Computed values

Rb4B9Se9 [#2] was studied in r²SCAN shifted to the HSE06 gap, where its index of refraction at 589 nm along a principal axis tilted 11° from a equals 2.09, its refractive index (589 nm, 40° from c) equals 2.11 and its n(589 nm) at 41° from the b axis equals 2.12.
Cu3O2(PO4) [Cmc21] was studied in r²SCAN shifted to the HSE06 gap, where its index of refraction for a-polarized light (589 nm) equals 2.69, its refractive index along the b axis at 589 nm equals 2.15 and its index of refraction for c-polarized light (589 nm) equals 2.67.
K2NaPuO5 [#71] was studied in r²SCAN shifted to the HSE06 gap, where its index of refraction for a-polarized light (589 nm) equals 2.01, its refractive index along the b axis at 589 nm equals 1.99 and its index of refraction for c-polarized light (589 nm) equals 1.99.
Within r²SCAN+rVV10 shifted to the HSE06 gap, NOTT-400 (C16H8O10Sc2) is found to have a n_⊥c (λ = 589 nm) of 1.46 and an index of refraction for c-polarized light (589 nm) of 1.63.
Bi2MnPdO6 [#146] was studied in r²SCAN+U shifted to the HSE06 gap, where its n_⊥c (λ = 589 nm) equals 3.50 and its index of refraction for c-polarized light (589 nm) equals 2.66.
Ge2WF8 [#2] was studied in r²SCAN+U+rVV10 shifted to the HSE06 gap, where its index of refraction at 589 nm along a principal axis tilted 22° from a equals 1.72, its n(589 nm) at 36° from the b axis equals 1.76 and its refractive index (589 nm, 35° from c) equals 1.81.
Within r²SCAN+U shifted to the HSE06 gap, La2NiTiO6 [#14] is found to have a refractive index at 589 nm approximately along c* of 2.24, a refractive index along the b axis at 589 nm of 2.24 and an index of refraction at 589 nm along a principal axis tilted 7° from a of 2.26.
Within r²SCAN shifted to the HSE06 gap, Bi2Mg4O9 [P-3c1] is found to have a n_⊥c (λ = 589 nm) of 2.20 and an index of refraction for c-polarized light (589 nm) of 2.11.
C24H28LiN8PrS4 [#82] was studied in r²SCAN+rVV10 shifted to the HSE06 gap, where its n_⊥c (λ = 589 nm) equals 1.83 and its index of refraction for c-polarized light (589 nm) equals 1.97.
Within r²SCAN+U+rVV10 shifted to the HSE06 gap, TlWH2Cl8 [#2] is found to have an index of refraction at 589 nm along a principal axis tilted 19° from a of 2.17, a refractive index (589 nm, 9° from c) of 2.33 and a n(589 nm) at 35° from the b axis of 2.43.
FrTi2Cl7 [#11] was studied in r²SCAN+U+rVV10 shifted to the HSE06 gap, where its index of refraction at 589 nm along a principal axis tilted 29° from a equals 1.83, its refractive index (589 nm, 30° from c) equals 1.94 and its refractive index along the b axis at 589 nm equals 1.96.
Within r²SCAN+rVV10 shifted to the HSE06 gap, Ag2PtI6 [#162] is found to have a n_⊥c (λ = 589 nm) of 2.81 and an index of refraction for c-polarized light (589 nm) of 2.31.
InGa2Cl7 [#33] was studied in r²SCAN+rVV10 shifted to the HSE06 gap, where its index of refraction for a-polarized light (589 nm) equals 1.89, its refractive index along the b axis at 589 nm equals 1.88 and its index of refraction for c-polarized light (589 nm) equals 1.87.
Within r²SCAN+U shifted to the HSE06 gap, Mg14ZnFeO16 [#123] is found to have a n_⊥c (λ = 589 nm) of 1.78 and an index of refraction for c-polarized light (589 nm) of 1.79.
Within r²SCAN+rVV10 shifted to the HSE06 gap, C16H14I2N2 [#14] is found to have a refractive index along the b axis at 589 nm of 1.85, a refractive index n for 589 nm light polarised nearly normal to the b–c plane of 1.88 and a refractive index (589 nm, 9° from c) of 2.07.
BiNpBr6 [#12] was studied in r²SCAN+rVV10 shifted to the HSE06 gap, where its refractive index along the b axis at 589 nm equals 2.11, its index of refraction at 589 nm along a principal axis tilted 54° from a equals 2.18 and its refractive index (589 nm, 36° from c) equals 2.49.
potassium tetrabromoplatinate(II) [#123] was studied in r²SCAN+rVV10 shifted to the HSE06 gap, where its n_⊥c (λ = 589 nm) equals 1.95 and its index of refraction for c-polarized light (589 nm) equals 1.71.
Within r²SCAN shifted to the HSE06 gap, K2TeO2F4 [#87] is found to have a n_⊥c (λ = 589 nm) of 1.48 and an index of refraction for c-polarized light (589 nm) of 1.57.
AcV3(BO3)4 [#146] was studied in r²SCAN+U shifted to the HSE06 gap, where its n_⊥c (λ = 589 nm) equals 1.95 and its index of refraction for c-polarized light (589 nm) equals 1.87.
Ca5Si2As6 [#55] was studied in r²SCAN shifted to the HSE06 gap, where its index of refraction for a-polarized light (589 nm) equals 3.47, its refractive index along the b axis at 589 nm equals 3.58 and its index of refraction for c-polarized light (589 nm) equals 3.57.
CsAgThSe3 [#63] was studied in r²SCAN+rVV10 shifted to the HSE06 gap, where its index of refraction for a-polarized light (589 nm) equals 2.66, its refractive index along the b axis at 589 nm equals 2.42 and its index of refraction for c-polarized light (589 nm) equals 2.66.
Within r²SCAN+U+rVV10 shifted to the HSE06 gap, Tl2VBr5Cl [#107] is found to have a n_⊥c (λ = 589 nm) of 2.82 and an index of refraction for c-polarized light (589 nm) of 3.00.
C5H10Cl4N3O2P3 [#2] was studied in r²SCAN+rVV10 shifted to the HSE06 gap, where its n(589 nm) at 32° from the b axis equals 1.66, its refractive index (589 nm, 43° from c) equals 1.68 and its index of refraction at 589 nm along a principal axis tilted 17° from a equals 1.68.
Within r²SCAN+U shifted to the HSE06 gap, NaIn2VF6 [#166] is found to have a n_⊥c (λ = 589 nm) of 1.82 and an index of refraction for c-polarized light (589 nm) of 1.81.
Within r²SCAN+rVV10 shifted to the HSE06 gap, Sn2Te3 [#62] is found to have an index of refraction for a-polarized light (589 nm) of 5.31, a refractive index along the b axis at 589 nm of 4.98 and an index of refraction for c-polarized light (589 nm) of 4.99.
Within r²SCAN shifted to the HSE06 gap, Ba2YNpO6 [#12] is found to have a refractive index (589 nm, 63° from c) of 2.00, a n(589 nm, E nearly ⊥ ac) of 2.00 and an index of refraction at 589 nm along a principal axis tilted 27° from a of 2.01.
FrRb2PtO4 [#71] was studied in r²SCAN shifted to the HSE06 gap, where its index of refraction for a-polarized light (589 nm) equals 1.89, its refractive index along the b axis at 589 nm equals 2.73 and its index of refraction for c-polarized light (589 nm) equals 2.50.
Within r²SCAN shifted to the HSE06 gap, BaSi2O2N2 [#36] is found to have an index of refraction for a-polarized light (589 nm) of 1.87, a refractive index along the b axis at 589 nm of 1.87 and an index of refraction for c-polarized light (589 nm) of 1.90.
Within r²SCAN+rVV10 shifted to the HSE06 gap, C12H8FeN2 [#11] is found to have a refractive index along the b axis at 589 nm of 1.81, a refractive index (589 nm, 56° from c) of 1.84 and an index of refraction at 589 nm along a principal axis tilted 34° from a of 1.95.
NaRaRhF6 [#149] was studied in r²SCAN shifted to the HSE06 gap, where its n_⊥c (λ = 589 nm) equals 1.52 and its index of refraction for c-polarized light (589 nm) equals 1.53.
Within r²SCAN+U shifted to the HSE06 gap, MgV2O4 [#1] is found to have an index of refraction at 589 nm along a principal axis tilted 52° from a of 2.11, a n(589 nm) at 26° from the b axis of 2.19 and a refractive index (589 nm, 31° from c) of 2.26.
Co(HSeO3)2·2H2O [#14] was studied in r²SCAN+U+rVV10 shifted to the HSE06 gap, where its refractive index (589 nm, 46° from c) equals 1.71, its refractive index along the b axis at 589 nm equals 1.82 and its index of refraction at 589 nm along a principal axis tilted 16° from a equals 1.83.